DFT results

According to rev-vdW-DF2, the surface step Ru(acac)2(CO)₂* → Ru(CH₃C(O)CHC(CH₂)O)(acac)(CO)₂* + H* on a slab of Ru(10-15) carrying 10.6 preadsorbed B atoms per nm² (1.69 nm² cell, acac: acetylacetonate) (remark: this method missed its lab check on clean surfaces' barriers; the search may have missed a lower arrangement of the layer) has an ETS relative to the gas-phase reactant of -2.44 eV. According to RPBE//rev-vdW-DF2, the reaction Ni(iPr-amd)2* → Ni(iPr-amd)* + iPr-amd* on Al/Ni-terminated NiAl(110) precovered with 4.9 C2H5 per nm² (1.64 nm² cell, iPr-amd: N,N'-diisopropylacetamidinate) (remark: the barrier may be too high, as the path starts above the reactants' lowest state) has an ETS relative to the gas-phase reactant of 4.70 eV. At the rev-vdW-DF2 level, the reaction Rh(CH2CHCHCH2)(Cp)* → Rh(Cp)* + CH2CHCHCH2* on Rh(100) (remark: this method missed its lab check; it probably has a faster way to split) shows an ETS relative to the gas-phase reactant of -3.31 eV. According to RPBE//rev-vdW-DF2, the reaction Mo((CH₃)₃CN)2Cl₂* → Mo((CH₃)₃CN)2Cl* + Cl* on Mo(110) precovered with 11.4 Si per nm² (supercell area of 1.75 nm²) (remark: the surface itself rearranges) has an ETS relative to the gas-phase reactant of 0.55 eV. According to rev-vdW-DF2, Ir(CH₂CHCH₂)(CO)₃* dissociation into Ir(CH₂CHCH₂)(CO)₂* and CO* on Ir(111) with 5.6 preadsorbed NH per nm² (supercell area of 1.61 nm²) (remark: this method missed its lab check on clean surfaces' barriers; the layer has a lower arrangement that the search missed; the layer rearranges into a higher form than its reference, and a lower one may exist; the search may have missed a lower arrangement of the layer) has an ETS relative to the gas-phase reactant of -2.82 eV. At the optB88-vdW//rev-vdW-DF2 level, the reaction Ti(N(CH3)2)3(Cp)* → Ti(cyclo[CCHCHCHCH])(N(CH3)2)3* + H* on Si/Ti-terminated C54-TiSi2(131) (axes a < b < c) (remark: the same calculation in rev-vdW-DF2 missed its lab check; the barrier may be too low, as DFT didn't follow the whole path) shows an ETS relative to the gas-phase reactant of -1.97 eV. According to rev-vdW-DF2, Cl loss from Nb(CH₃)₃Cl₂* to give Nb(CH₃)₃Cl* and Cl* on the Si-terminated (10-12) facet of NbSi₂ already carrying 9.8 H adatoms per nm² (supercell area of 1.53 nm²) (remark: this method missed its lab check on clean surfaces' barriers; the saddle has no imaginary mode on a rigid slab; the surface itself rearranges; the layer rearranges into a higher form than its reference, and a lower one may exist) has an ETS relative to the gas-phase reactant of -0.58 eV and a difference in gas-referenced transition-state energy between the covered and clean surfaces (covered − clean) of 0.88 eV. According to r²SCAN+rVV10//rev-vdW-DF2, the reaction Ru(chd)(CO)3* → Ru(cyclo[CH2CHCHCHCHCH])(CO)3* + H* on Al-terminated RuAl(100) precovered with 1.2 chd per nm² (1.61 nm² cell, chd: 1,3-cyclohexadiene) (remark: the same calculation in rev-vdW-DF2 missed its lab check on clean surfaces' barriers; any barrier to entering the layer is left out) has an ETS relative to the gas-phase reactant of 0.09 eV. At the rev-vdW-DF2 level, the reaction Cu(P(CH3)3)(acac)* → Cu(P(CH3)3)* + acac* on Al-terminated θ-CuAl2(001) precovered with 21.9 Cu per nm² (1.83 nm² cell, acac: acetylacetonate) (remark: this method missed its lab check on clean surfaces' barriers; the saddle has no imaginary mode on a rigid slab; the surface itself rearranges; counts from the reactant's rearranged layer; the layer is metastable) shows an ETS relative to the gas-phase reactant of -2.44 eV. At the rev-vdW-DF2 level, the reaction HF* → F* + H* on Si-terminated MnP-type RhSi(011) (axes b < a < c) precovered with 10.1 F per nm² (supercell area of 1.58 nm²) (remark: this method missed its lab check on clean surfaces' barriers; the layer has a lower arrangement that the search missed; the surface itself rearranges; counts from the reactant's rearranged layer; the top may be too high, as its layer is in a higher form than the reactant's; may include a further rebuilding of the surface; any barrier to entering the layer is left out) shows an ETS relative to the gas-phase reactant of 0.11 eV. At the optB88-vdW//rev-vdW-DF2 level, the reaction [CH3][N]1[SiH]2[N]([CH3])[C]12[CH3]* → cyclo[C(CH3)N(CH3)SiHN(CH3)]* on Ni/Si-terminated NiSi(010) (axes b < a < c) (remark: the same calculation in rev-vdW-DF2 missed its lab check; it probably has a faster way to split; an earlier saddle may be higher; further bonds break past the saddle) shows an ETS relative to the gas-phase reactant of -3.20 eV. At the optB88-vdW//rev-vdW-DF2 level, H transfer to the surface (SiH₃CH₃* → SiH₂CH₃* + H*) on the Si-terminated (112) slab of tetragonal WSi₂ with a preadsorbed Cl layer of 8.0 atoms nm⁻² (supercell area of 1.24 nm²) (remark: the same calculation in rev-vdW-DF2 missed its lab check on clean surfaces' barriers; the layer has a lower arrangement that the search missed; the surface itself rearranges; counts from the reactant's rearranged layer; the top may be too high, as its layer is in a higher form than the reactant's; may include a further rebuilding of the surface) shows an ETS relative to the gas-phase reactant of 1.53 eV. According to RPBE//rev-vdW-DF2, the elementary step AlCl* → Al* + Cl* on the mixed Al/Rh-terminated RhAl(110) surface bearing 8.9 pre-adsorbed O per nm² (supercell area of 1.01 nm²) (remark: the saddle has no imaginary mode on a rigid slab; the surface itself rearranges; the layer rearranges into a higher form than its reference, and a lower one may exist; may include a further rebuilding of the surface; any barrier to entering the layer is left out) has an ETS relative to the gas-phase reactant of -2.25 eV.